r²SCAN run on LiNbCoIn (space group #216) finished: formation enthalpy = -0.12 eV atom⁻¹
r2SCAN+rVV10 run on Ba₃Ag₈ (space group #187) finished: formation enthalpy = -0.19 eV atom⁻¹
r2SCAN+rVV10 run on Cs₂Au₂Cd (space group #71) finished: formation enthalpy = -0.23 eV atom⁻¹
r²SCAN run on Co4InGe3 (space group R3) finished: formation enthalpy = 0.06 eV atom⁻¹